{"compound": "dissociation of adsorbed SiF2I2 into SiF2I* and I* on Si-terminated NiSi2(111)", "method": "rev-vdW-DF2", "Si-I distance in the transition state (breaking bond) [Å]": 2.49, "magnitude of the transition state's imaginary frequency (rigid slab) [cm-1]": 93, "net Bader charge on the adsorbate in the transition state [e]": -0.16, "zero-point correction to the forward barrier [eV]": -0.02}
{"compound": "SiI3OCH(CH3)2(ads) → SiI2OCH(CH3)2(ads) + I(ads) on Si-terminated C54-phase TiSi2(111)", "method": "rev-vdW-DF2", "Si-I distance in the transition state (breaking bond) [Å]": 2.66, "magnitude of the transition state's imaginary frequency (rigid slab) [cm-1]": 32, "net Bader charge on the adsorbate in the transition state [e]": -0.19, "zero-point correction to the forward barrier [eV]": -0.02}
{"compound": "surface reaction SiClI2_ads → SiClI_ads + I_ads on CoSi(100), Co/Si termination", "method": "rev-vdW-DF2", "Si-I distance in the transition state (breaking bond) [Å]": 4.30, "magnitude of the transition state's imaginary frequency (rigid slab) [cm-1]": 17, "net Bader charge on the adsorbate in the transition state [e]": -0.14, "zero-point correction to the forward barrier [eV]": 0.00}
{"compound": "the reaction SiI2N(CH3)2* → SiIN(CH3)2* + I* on Si-terminated NbSi2(10-12)", "method": "rev-vdW-DF2", "Si-I distance in the transition state (breaking bond) [Å]": 3.24, "magnitude of the transition state's imaginary frequency (rigid slab) [cm-1]": 50, "net Bader charge on the adsorbate in the transition state [e]": -0.71, "zero-point correction to the forward barrier [eV]": -0.01}
{"compound": "dissociation of SiIN(C(CH3)(NCH(CH3)2))(CH(CH3)2)* into SiN(C(CH3)(NCH(CH3)2))(CH(CH3)2)* and I* on the Si-terminated CoSi2(111) surface", "method": "rev-vdW-DF2", "Si-I distance in the transition state (breaking bond) [Å]": 3.39, "magnitude of the transition state's imaginary frequency (rigid slab) [cm-1]": 150, "net Bader charge on the adsorbate in the transition state [e]": -0.56, "zero-point correction to the forward barrier [eV]": -0.01}
{"compound": "SiI2N(CH3)2* → SiIN(CH3)2* + I* on the Si-terminated tetragonal MoSi2(112) surface", "method": "rev-vdW-DF2", "remark": "the saddle has no imaginary mode on a rigid slab", "Si-I distance in the transition state (breaking bond) [Å]": 2.69, "net Bader charge on the adsorbate in the transition state [e]": -0.47, "zero-point correction to the forward barrier [eV]": -0.01}
{"compound": "SiI3OH* → SiI2OH* + I* on the Si-terminated tetragonal WSi2(112) surface", "method": "rev-vdW-DF2", "Si-I distance in the transition state (breaking bond) [Å]": 2.70, "magnitude of the transition state's imaginary frequency (rigid slab) [cm-1]": 41, "net Bader charge on the adsorbate in the transition state [e]": -0.24, "zero-point correction to the forward barrier [eV]": -0.03}
{"compound": "*SiI(CH3)3 → *Si(CH3)3 + *I over Mo(110)", "method": "rev-vdW-DF2", "Si-I distance in the transition state (breaking bond) [Å]": 2.83, "magnitude of the transition state's imaginary frequency (rigid slab) [cm-1]": 62, "net Bader charge on the adsorbate in the transition state [e]": -0.14, "zero-point correction to the forward barrier [eV]": -0.01}
{"compound": "dissociation of adsorbed cyclo[CH(SiI3)CHCHCHCH] into cyclo[CH(SiI2)CHCHCHCH]* and I* on Ni/Si-terminated NiSi(111)", "method": "rev-vdW-DF2", "Si-I distance in the transition state (breaking bond) [Å]": 3.07, "magnitude of the transition state's imaginary frequency (rigid slab) [cm-1]": 24, "net Bader charge on the adsorbate in the transition state [e]": -2.09, "zero-point correction to the forward barrier [eV]": -0.03}
{"compound": "dissociation of adsorbed SiI3CH3 into SiI2CH3* and I* on Si-terminated Mo3Si(110)", "method": "rev-vdW-DF2", "Si-I distance in the transition state (breaking bond) [Å]": 4.41, "magnitude of the transition state's imaginary frequency (rigid slab) [cm-1]": 21, "net Bader charge on the adsorbate in the transition state [e]": -0.68, "zero-point correction to the forward barrier [eV]": -0.01}
{"compound": "surface reaction SiICH2CHCH2* → SiCH2CHCH2* + I* on the Si-terminated IrSi(011) surface (axes b < a < c)", "method": "rev-vdW-DF2", "Si-I distance in the transition state (breaking bond) [Å]": 3.46, "magnitude of the transition state's imaginary frequency (rigid slab) [cm-1]": 101, "net Bader charge on the adsorbate in the transition state [e]": -0.09, "zero-point correction to the forward barrier [eV]": -0.01}
{"compound": "SiCl2I2(ads) → SiCl2I(ads) + I(ads) on Ni-terminated δ-Ni2Si(100) (axes b < a < c)", "method": "rev-vdW-DF2", "remark": "the barrier may be too low, as DFT didn't follow the whole path", "Si-I distance in the transition state (breaking bond) [Å]": 2.84, "magnitude of the transition state's imaginary frequency (rigid slab) [cm-1]": 40, "net Bader charge on the adsorbate in the transition state [e]": -0.28, "zero-point correction to the forward barrier [eV]": -0.03}
{"compound": "dissociation of adsorbed SiI2N(CH3)2 into SiIN(CH3)2* and I* on Si-terminated TaSi2(10-12)", "method": "rev-vdW-DF2", "Si-I distance in the transition state (breaking bond) [Å]": 3.27, "magnitude of the transition state's imaginary frequency (rigid slab) [cm-1]": 48, "net Bader charge on the adsorbate in the transition state [e]": -0.72, "zero-point correction to the forward barrier [eV]": -0.02}
{"compound": "reaction cyclo[CH(SiI3)CHCHCHCH]* → cyclo[CH(SiI2)CHCHCHCH]* + I* on Si-terminated TiSi(210) (axes b < c < a)", "method": "rev-vdW-DF2", "remark": "the saddle is mainly another motion than the bond's breaking", "Si-I distance in the transition state (breaking bond) [Å]": 2.99, "magnitude of the transition state's imaginary frequency (rigid slab) [cm-1]": 11, "net Bader charge on the adsorbate in the transition state [e]": -0.84, "zero-point correction to the forward barrier [eV]": -0.01}
{"compound": "the reaction cyclo[C(CH3)(SiI)CHCHCHCH]* → cyclo[C(CH3)(Si)CHCHCHCH]* + I* on Si-terminated PtSi(011) (axes b < a < c)", "method": "rev-vdW-DF2", "remark": "the saddle has no imaginary mode on a rigid slab", "Si-I distance in the transition state (breaking bond) [Å]": 2.87, "net Bader charge on the adsorbate in the transition state [e]": -0.64, "zero-point correction to the forward barrier [eV]": -0.01}
{"compound": "dissociation of adsorbed SiHI into adsorbed SiH and an adsorbed I atom on Si-terminated MnP-type RhSi(011) (axes b < a < c)", "method": "rev-vdW-DF2", "Si-I distance in the transition state (breaking bond) [Å]": 3.33, "magnitude of the transition state's imaginary frequency (rigid slab) [cm-1]": 135, "net Bader charge on the adsorbate in the transition state [e]": 0.24, "zero-point correction to the forward barrier [eV]": -0.03}
{"compound": "the reaction SiI2N(C(CH3)(NCH3))(CH3)* → SiIN(C(CH3)(NCH3))(CH3)* + I* on Sc/Si-terminated ScSi(010) (axes c < a < b)", "method": "rev-vdW-DF2", "remark": "the program warned about an electronic state; the saddle is mainly another motion than the bond's breaking", "Si-I distance in the transition state (breaking bond) [Å]": 2.79, "magnitude of the transition state's imaginary frequency (rigid slab) [cm-1]": 28, "net Bader charge on the adsorbate in the transition state [e]": -1.90, "zero-point correction to the forward barrier [eV]": 0.00}
{"compound": "*SiHI → *SiH + *I over Cu(111)", "method": "rev-vdW-DF2", "Si-I distance in the transition state (breaking bond) [Å]": 3.42, "magnitude of the transition state's imaginary frequency (rigid slab) [cm-1]": 31, "net Bader charge on the adsorbate in the transition state [e]": -0.12, "zero-point correction to the forward barrier [eV]": -0.02}